Simulation summary

With DFT-r2SCAN, we obtain for the Cu-Sn pair (Cu<sub>i</sub>–Sn<sub>Hf</sub>) in monoclinic hafnium dioxide (q = -1) a Bader partial charge q on one oxygen atom lying 4.5 Å from the defect center of -1.35 e.
With r²SCAN on r²SCAN+rVV10 geometries, we obtain for an O atom (in C10H24N3O3W; bonded to 2 O) of the adsorbed product of the step O-W(NtBu)2(NMe2)* + O3 → O-W(NtBu)2(NMeCH2-OOOH)* (earlier: W(NtBu)2(NMe2)2 binds at O-H and loses NMe2 as HNMe2) on α-cristobalite SiO2(101) with 4.9 single silanols per nm² (coverage 0.61 per nm²) (remark: the product may have lower forms; less sure, as electrons probably drifted into a level that the hole pulls down) a final-state Bader charge of O, including the core-hole charge of 0.03 e and a gain in QTAIM electron population of the adsorbate due to the core hole (exaggerates the charge transfer) of 0.15.
Calculations on a surface O atom (bonded to 2 Ga, and to Ga of the adsorbate; 1.7 Å below the adsorbate-free surface's top heavy atom; one of 2 alike) beside the adsorbed product of the step O-H* + O-GaMe2* → (O)2GaMe* + CH4 (earlier: GaMe3 binds at O-H and loses Me as CH4) on β-phase Ga<sub>2</sub>O<sub>3</sub> (010) facet with a hydroxyl layer of 5.8 terminally bound and 5.8 bridge-bonded OH per nm² (surface coverage 0.73 nm⁻²) with r²SCAN on r²SCAN+rVV10 geometries (remark: the product may have lower forms) yield a Bader effective charge of oxygen in the ground state of -1.28 e and a final-state Bader charge of O, including the core-hole charge of -0.78 e.
Calculations on the vacancy-Ta pair (V<sub>Hf</sub>–Ta<sub>Hf</sub>) in ordered Hf<sub>0.5</sub>Zr<sub>0.5</sub>O<sub>2</sub> (Pc) (polar orthorhombic phase, Hf and Zr in alternate (001) planes, charge -1, atom: O with 1 O at 1.48 Å and 1 Zr at 2.14 Å, 1.7 Å from the defect) with DFT-r2SCAN yield a ground-state partial charge on oxygen from Bader analysis of -0.63 e and a Bader charge difference Δq of O (defective minus pristine crystal) of 0.69 e.
Calculations on a surface O atom (bonded to H and Zr, and to Zn of the adsorbate; 0.4 Å above the adsorbate-free surface's top heavy atom) beside intact adsorbed ZnEt2 on hydroxylated monoclinic ZrO2(-111), with 4.5 bridging OH per nm² (coverage 0.75 per nm²) with r²SCAN on r²SCAN+rVV10 geometries (remark: a bond of the surface opens) yield a Bader effective charge of oxygen in the ground state of -1.28 e and a final-state Bader charge of O, including the core-hole charge of -0.82 e.
Calculations on the H-vacancy pair (H<sub>i</sub>–V<sub>O</sub>) in α-quartz germanium oxide (P3<sub>1</sub>21) (q = -1) with DFT-r2SCAN (remark: the vacancy's electrons may be shared out unevenly) yield an average Bader charge of 2 O atoms 3.4 Å from the defect center of -1.26 e, an average Bader charge of 2 O atoms 3.8 Å from the defect center of -1.26 e, an average Bader charge of 2 O atoms 4.2 Å from the defect center of -1.26 e and an average Bader charge of 2 O atoms 4.5 Å from the defect center of -1.26 e.
Calculations on the vacancy-Hf pair (V<sub>Al</sub>–Hf<sub>Al</sub>) in sapphire (aluminium oxide) (q = -2) with DFT-r2SCAN yield a Bader partial charge q on one oxygen atom lying 3.9 Å from the defect center of -1.56 e, a Bader partial charge q on one oxygen atom lying 4.1 Å from the defect center of -1.64 e, a Bader partial charge q on one oxygen atom lying 4.3 Å from the defect center of -1.64 e, a Bader charge of one O atom 4.5 Å from the defect center (lower value of the 2 types at that distance) of -1.64 e, a net Bader charge of one oxygen atom located 4.5 Å from the center of the defect, for the higher-valued of 2 kinds of site there of -1.58 e and a Bader partial charge q on one aluminum atom lying 4.9 Å from the defect center of 2.50 e.
Calculations on an O atom (bonded to H and C; donating an H bond to O) of intact adsorbed acetic acid on hydroxylated hexagonal La2O3(0001), with 10.0 OH per nm² (coverage 0.83 per nm²) with r²SCAN on r²SCAN+rVV10 geometries (remark: one of several forms of this termination; the surface is metastable, as it has a lower form; at best metastable, as a reacted form is lower; a bond of the surface opens) yield a Bader effective charge of oxygen in the ground state of -1.29 e.
Calculations on the vacancy-Ti pair (V<sub>O</sub>–Ti<sub>Hf</sub>) in hafnon (hafnium(IV) silicate) (q = 0) with DFT-r2SCAN (remark: the vacancy's electrons may be shared out unevenly) yield an average Bader charge of 2 O atoms 1.9 Å from the defect center of -1.46 e, a Bader partial charge q on one silicon atom lying 1.9 Å from the defect center of 2.03 e, an average Bader charge of 2 O atoms 2.1 Å from the defect center of -1.45 e, a Bader partial charge q on one hafnium atom lying 2.7 Å from the defect center of 2.64 e, a Bader partial charge q on one oxygen atom lying 2.9 Å from the defect center of -1.44 e and an average Bader charge of 2 O atoms 3.1 Å from the defect center of -1.45 e.
With r²SCAN on r²SCAN+rVV10 geometries, we obtain for an O atom (in C10H14CuO4; bonded to C and Cu; one of 2 alike) of the adsorbed product of the step Cu(acac)2 → Cu(acac)* + acac* on bare (111)-oriented copper surface (surface coverage 1.14 nm⁻²) (remark: the product may have lower forms) a Bader effective charge of oxygen in the ground state of -1.20 e, a final-state Bader charge of O, including the core-hole charge of -0.75 e, a gain in QTAIM electron population of the adsorbate due to the core hole (exaggerates the charge transfer) of 0.71 and a spread of the O 1s initial-state shifts across like atoms (highest minus lowest) of 0.09 eV.
With r²SCAN on r²SCAN+rVV10 geometries, we obtain for an O atom (bonded to 3 W of the surface; one of 2 alike) of reacted RuO4 (split into O2Ru (on W) and 2 × O (on W)) on O(2×1)/W(110) with threefold-hollow adsorption at θ_O = 0.5 (surface coverage 0.88 nm⁻²) (remark: other products may be lower) a Bader effective charge of oxygen in the ground state of -1.07 e, a final-state Bader charge of O, including the core-hole charge of -0.74 e, a gain in QTAIM electron population of the adsorbate due to the core hole (exaggerates the charge transfer) of 0.69 and a spread of the O 1s initial-state shifts across like atoms (highest minus lowest) of 0.10 eV.